Simulation summary

rev-vdW-DF2 run on step SiF* + H* → HF* + Si* on the (111) facet of Pt finished: F-Si bond length in the transition state (breaking bond) = 2.02 Å, F-H separation at the saddle point for the nascent bond = 1.11 Å, modulus of the imaginary harmonic frequency of the transition structure on a rigid slab = 462 cm⁻¹, Bader charge on the adsorbate in the transition state (net) = 1.23 e, zero-point energy correction to the forward activation energy = -0.04 eV
optB88-vdW//rev-vdW-DF2 run on CHC adsorbate on Al/Cu-terminated η2-CuAl(001) slab (axes b < c < a) (remark: the same calculation in rev-vdW-DF2 missed its lab check) finished: formation energy ΔEf with respect to gaseous CH4 and H2 = 3.42 eV
r²SCAN+rVV10 run on individual phosphorus atom on otherwise adsorbate-free NiSi(010) (Pnma indexing, smallest lattice constant b) (remark: not checked against measurements; probably depends on the cell's size; the thin slab distorts; the surface is metastable, as it has a lower form) finished: adatom adsorption energy, E_ads = E(slab+atom) − E(slab) − E(atom) = -4.892 eV
rev-vdW-DF2//r²SCAN+rVV10 run on SiH3(NMe2) adsorbed on α-cristobalite SiO2(101) with 4.9 NH2 per nm², not dissociated, surface concentration 0.61E14 cm-2 (remark: not checked against measurements; the surface is metastable, as it has a lower form) finished: ΔE_ads (negative means binding) = -0.46 eV
r²SCAN on r²SCAN+rVV10 geometries run on amorphous Si40O40N18C10H14 cell representing SiOCN with 11 at.% H, reaction Si-C + CH3OH → Si-OCH3 + H-C of one molecule with one Si-C bond, mean of representative bonds, n = 3 (remark: barely checked against measurements; the glass is a bond-switching model; probably about 0.2 eV too low, to judge by coupled cluster on molecules) finished: transition-state energy relative to the gas-phase molecule and pristine glass = 2.66 eV, energy barrier relative to the most stable pre-reaction complex at the bond = 2.83 eV
r²SCAN+rVV10//rev-vdW-DF2 run on Al(C2H5)3/Al3Sc(111) (Al/Sc termination, acac precoverage 2.5 × 10¹⁴ cm⁻²), 2.03 nm² cell, acac: acetylacetonate (remark: the same calculation in rev-vdW-DF2 missed its lab check on clean surfaces) finished: binding energy to the surface (negative if bound) = -1.31 eV
r²SCAN run on In-Ga-O in the amorphous phase (In:Ga at. ratio 2:1), O atom (bonded to 3 In and 1 Ga; 3.64 Å from the defect) at an O vacancy (charge +2; the missing O was bonded to 4 In; nearest metals In at 2.2 Å, In at 2.3 Å, In at 2.3 Å, In at 2.5 Å and In at 3.6 Å) (remark: not checked against measurements; a learned potential made the glass; without the cell's charged background, about 0.2 eV higher per unit of positive charge; with the core hole its sign may differ) finished: ΔEB(O 1s, initial state) with respect to the pristine-film O average = -0.06 eV, initial-state ΔBE(O 1s) vs. the same atom without the defect = 0.23 eV
r²SCAN+rVV10 run on Al(111) with Ir in a quarter of its top layer (remark: the added element's arrangement is assumed) finished: WF = 4.2 eV
optB86b-vdW run on bilayer of BiTeBr (Te-Bi-Br from the bottom) in AbC AbC stacking, stacking listed bottom to top, anions in uppercase (remark: not checked against measurements; sensitive to the choice of valence shells) finished: interlayer spacing d (between the facing atomic planes) = 3.042 Å
ωB97M-V/SMD//B3LYP-D4 with no outer waters and a literature proton hydration energy run on ionization of [La(C6H5O7)(H2O)6] in water to its conjugate base [La(C6H5O7)(OH)(H2O)5]⁻ and H⁺, ligand, in any protonation state: citrate (remark: this method missed its lab check; the method's mean absolute error on like measurements is 4.1 log units) finished: dissociation constant (pKa, 25 °C) = 13.7, ΔG°_rxn(25 °C) = 78.2 kJ mol⁻¹
GGA-PBEsol run on interstitial O at the Σ17 (1 -5 5)/(-7 -1 1) asymmetric grain boundary (61.9°) in fluorite CoSi2, site 2 of 77, sorted from most to least stable with an ML potential, 0.99 solute atoms nm⁻² (remark: not checked against measurements; may depend on the cell's size) finished: ΔE_seg relative to the lowest-energy bulk site in CoSi2 (negative values favor segregation) = -1.04 eV
optB86b-vdW on r²SCAN geometries run on TaB2 in #191, iron diffusion by exchange with a vacancy, substituting for Ta, as a complex with a vacant Ta site (remark: the same calculation in r2SCAN missed its lab check; an upper bound) finished: activation energy for diffusion with a frozen-in vacancy concentration = 4.81 eV
r²SCAN run on amorphous oxide with a metal composition of In:Ga:Zn = 5:1:3, O atom (bonded to 4 In; to 3 In and 1 Zn without the defect; 3.90 Å from the defect) at an O vacancy (charge +2; the missing O was bonded to 2 In and 2 Zn; nearest metals In at 2.1 Å, Zn at 2.4 Å, In at 2.5 Å, Zn at 2.7 Å and Zn at 2.9 Å) (remark: not checked against measurements; a learned potential made the glass; includes a lasting rearrangement of the glass; without the cell's charged background, about 0.2 eV higher per unit of positive charge; with the core hole its sign may differ) finished: ΔEB(O 1s, initial state) with respect to the pristine-film O average = -0.17 eV, initial-state ΔBE(O 1s) vs. the same atom without the defect = 0.11 eV
LAK on r²SCAN geometries run on amorphous In-Ga-Zn oxide (In:Ga:Zn = 2:1:3), O atom (bonded to 1 In, 1 Ga and 2 Zn; 2.72 Å from the defect) at an O vacancy (charge +2; the missing O was bonded to 3 In and 1 Zn; nearest metals In at 2.2 Å, Zn at 2.4 Å, In at 2.4 Å, In at 2.5 Å and Zn at 2.8 Å) (remark: such values missed their lab check; a learned potential made the glass; the sign means little, as η is near 1) finished: electric quadrupole coupling constant C_Q of the O-17 nucleus = 2.76 MHz
r²SCAN+rVV10 run on polar orthorhombic (space group No. 29) HfO2 co-substituted with Y (6.25% of cation sites) and Ce (3.12% of cation sites) plus compensating O-site vacancies (1.56% of O sites), unstressed, one Hf29Y2CeO63 special quasi-random structure, single-domain, long axis labelled 1, positive 3 along the polarization relative to the fluorite parent phase (remark: not checked against measurements) finished: second-order elastic constant C44 = 89 GPa, second-order elastic constant C55 = 86 GPa, second-order elastic constant C66 = 120 GPa
GGA-PBEsol run on cerium-doped, cation-deficient ZnO, hexagonal BN-like polymorph with planarity enforced, 2.08% dopant and 2.08% compensating vacancies on cation sites, zero external stress, random alloy modelled by one Zn46CeO48 SQS (remark: not checked against measurements) finished: a-axis length = 3.420 Å, c-axis lattice constant = 4.512 Å
transition-state theory with Eckart tunneling on r²SCAN-D4//ωB97X-D3(BJ) run on reaction of In(CH3)3 with Si2Cl6 to form In(SiCl3)(CH3)2 and SiCl3CH3 in the gas phase (remark: not checked against measurements; a lower saddle may exist) finished: log₁₀[k∞(100 °C)/(cm³ molec⁻¹ s⁻¹)] = -29.0, log₁₀[k∞(200 °C)/(cm³ molec⁻¹ s⁻¹)] = -26.3, log₁₀[k∞(300 °C)/(cm³ molec⁻¹ s⁻¹)] = -24.5, log₁₀[k∞(400 °C)/(cm³ molec⁻¹ s⁻¹)] = -23.2
r²SCAN+rVV10 run on GeSe2 with an amorphous structure, reaction Se-Se + CH3OH → Se-OCH3 + H-Se of one molecule with one Se-Se bond, at one 2.31 Å bond picked for a low product, with the attacked Se bonded to 1 Se and 1 Ge, and the leaving Se to 1 Se and 1 Ge at an angle of 108° to the bond, with the molecule beside it, before it reacts (remark: a learned potential made the glass) finished: d(Se_attacked–Se_leaving) = 2.32 Å, distance between the attacked Se and the O of the molecule = 3.00 Å, separation between the incoming molecule's O and the transferred H = 0.97 Å, leaving Se–transferred H separation = 3.09 Å
rev-vdW-DF2 run on solid Li(hmds)(C5H13NO) (C5H13NO has SMILES COCCN(C)C), molecular crystal, space group P21/c, 4 formula units per primitive cell, an ordered model of a disordered crystal (remark: this method missed its lab check on differences between like compounds; this functional's sublimation energies depend on the pseudopotentials) finished: sublimation energy excluding zero-point and thermal contributions = 114.8 kJ mol⁻¹, sublimation enthalpy at 298 K, estimated as the static lattice energy magnitude minus 2RT = 109.9 kJ mol⁻¹, cohesive energy of the crystal relative to unrelaxed molecules = 122.1 kJ mol⁻¹, energy change on relaxing an isolated molecule from its crystal geometry = -7.2 kJ mol⁻¹
r²SCAN with half a core hole run on amorphous Ga-Zn oxide (Ga:Zn = 1:5), O atom (neighbours Zn at 1.95 Å (which has 4 O), Zn at 1.95 Å (4 O), Zn at 1.98 Å (4 O), Zn at 2.06 Å (5 O)), defect-free, quenched sample 2, 1 eV broadening, energy scale calibrated to ZnO's measured peak (remark: not checked against measurements; a learned potential made the glass) finished: O K-edge absorption cross section at the 1st of 3 peaks = 0.88 Mb, O K-edge absorption cross section at the 2nd of 3 peaks = 1.23 Mb, photoabsorption cross-section σ at the 3rd of 3 O K-edge peaks = 0.77 Mb
rev-vdW-DF2//r²SCAN+rVV10 run on Si (001) (clean, 2x1, top 3 layers Ge), reaction SiH4(g) → SiH3* + H* (dissociative adsorption) at the two atoms of one dimer (bare Ge and bare Ge), 2.36 nm² slab cell (remark: not checked against measurements) finished: binding energy before reaction (negative if bound) = -0.33 eV, energy of the product relative to the separated reactants = -1.11 eV
BEEF-vdW on rev-vdW-DF2 geometries run on bare RuO2(110) surface, ordered monolayer of the amine C6H7N (R-NH2 → RNH2*, R = phenyl), molecular coverage 2.55 nm⁻², 1 per periodic cell (remark: not checked against measurements; r2SCAN+rVV10's magnetism here may be an artefact) finished: φ (uncoated substrate) = 5.78 eV
PBEsol ΔSCF on r²SCAN+rVV10 geometries run on O-covered W(110) (0.50 ML, threefold sites, 2×1), C atom (in C2H6Al; bonded to 3 H and Al; one of 2 alike) of the adsorbed product of the step AlMe3 → AlMe2* + Me*, θ = 0.88 nm⁻² (remark: not checked against measurements; the product may have lower forms) finished: C 1s CLS (reference: C bonded to 3 H and Al in TMAl gas, WF of the adsorbate-free surface added) = -1.13 eV
r²SCAN with HSE06 band edges run on ordered In0.25Al0.75P in #215, potassium substitutional on indium (K_In), atomically ordered alloy, growth limit most favourable to defect formation, potassium and indium chemical potentials of -0.84 and -0.37 eV, respectively, measured from the elements (remark: not checked against measurements) finished: defect formation energy ΔHD,q (q = +3, EF = EV) = 3.45 eV, defect formation energy ΔHD,q (q = +2, EF = EV) = 3.60 eV, defect formation energy ΔHD,q (q = +1, EF = EV) = 3.62 eV, defect formation energy ΔHD,q (q = 0, EF = EV) = 4.29 eV, defect formation energy ΔHD,q (q = -2, EF = EV) = 6.85 eV